Within PBEsol, MgAg2SnS4 (I-42m) is found to have an elastic constant C13 of 54.34 GPa, an elastic constant C33 of 74.73 GPa, an elastic constant C44 of 21.49 GPa, a Poisson's ratio (Voigt–Reuss–Hill average) of 0.386, a longitudinal sound velocity v_l (polycrystalline) of 4.307 km/s and a v_t (polycrystal) of 1.857 km/s.
Within PBEsol, InAlO3 (indium aluminum oxide) (R-3) is found to have an elastic constant C13 of 116.1 GPa, an elastic constant C33 of 316.3 GPa, an elastic constant C44 of 80.67 GPa, a Poisson's ratio (Voigt–Reuss–Hill average) of 0.302, a longitudinal sound velocity v_l (polycrystalline) of 7.297 km/s and a v_t (polycrystal) of 3.888 km/s.